Simulation summary

HSE06 on r²SCAN geometries gives an O atom (bonded to 2 In and 1 Zn; 3.95 Å from the defect) at an O vacancy holding one H (charge -1; as H on metal; the missing O was bonded to 1 In, 1 Ga and 1 Zn; nearest metals Zn at 1.6 Å, Ga at 2.0 Å, In at 2.5 Å, Ga at 3.2 Å and Zn at 3.7 Å) in amorphous InGaZnO4 of low density (4.75 g/cm³) (remark: such values missed their lab check; a learned potential made the glass; metals trap two of the electrons, and in HSE06 such forms are almost never as stable as charge +1) a quadrupole coupling C_Q of ¹⁷O of 4.87 MHz.
r2SCAN predicts that an O atom (bonded to 2 In and 2 Ga at 1.86 to 2.20 Å) in amorphous In-Ga oxide (In:Ga = 1:2) (defect-free, quenched sample 1) (remark: such values missed their lab check; a learned potential made the glass) has a quadrupole coupling C_Q of ¹⁷O of -2.68 MHz and a field-gradient asymmetry η of 0.54.